Computed values

shorted FeCAP made of (001)-oriented Pca21 Hf0.5Zr0.5O2 and W(110) electrodes, d = 8 cation planes, ordered, bcc W strained to the film, ideal abrupt interfaces, one domain, P counted from cubic fluorite, top interface with V in place of all outermost cations and 1/2 extra O per outermost cation, polarized away from the top interface by r2SCAN+rVV10 (remark: not checked against measurements) => normal component of the zero-field polarization for the geometry of the film's central layers, measured from centrosymmetric cubic fluorite 54.5 μC/cm2, mid-film strain along the film normal, referenced to bulk with identical in-plane lattice constants -0.1 %, average out-of-plane polar cation–anion displacement in the bulk 0.29 Å
a shorted capacitor of polar (Pca21) Hf0.5Zr0.5O2 (001) between Si-ended CoSi2(001) electrodes, 8 cation planes thick, ordered alloy, fluorite-type CoSi2 strained to fit the film, abrupt single-domain model, polarization counted from cubic fluorite, with 1/2 O removed for each outermost cation at its top interface, polarized toward the top interface by r2SCAN+rVV10 (remark: not checked against measurements; the electrode is strained by up to 5.1%) => normal component of the zero-field polarization for the geometry of the film's central layers, measured from centrosymmetric cubic fluorite 53.3 μC/cm2, D at the film center 52.8 μC/cm2, mid-film strain along the film normal, referenced to bulk with identical in-plane lattice constants 0.0 %